* monoclinic ZrO2 (P21/c, monoclinic), substitutional Cr impurity at the Zr site (Cr_Zr), charge -1, spin 3/2, about C1 symmetry, nucleus: Zr with 7 O at 2.05 to 2.31 Å, 3.3 Å from the atom with the most spin: DD-PBE0 on HSE06 geometries (remark: hardly checked against measurements for such a metal; the isotropic part is numerically unsure by about 3 MHz; the isotropic part lacks core polarization) isotropic component of the ⁹¹Zr hyperfine tensor -2.65 MHz
* ordered Hf0.5Zr0.5O2 (Pc, monoclinic), substitutional F impurity at the O site neighboring a substitutional Al impurity at the Zr site (F_O–Al_Zr), polar orthorhombic phase, Hf and Zr in alternate (001) planes, charge +1, spin 1/2, on the O site with 2 Hf and 1 Zr at a mean 2.11 Å, about C1 symmetry, nucleus: Zr with 7 O at 2.08 to 2.26 Å, 3.6 Å from the atom with the most spin: HSE06 (remark: a lower, rearranged state exists; the isotropic part is numerically unsure by about 3 MHz; the isotropic part lacks core polarization) isotropic component of the ⁹¹Zr hyperfine tensor 5.06 MHz